Simulation summary

formula & space group & method & formation energy per atom [eV atom⁻¹] \\
\hline
SrSiN2 & P212121 & DFT (r2SCAN) & -1.4 \\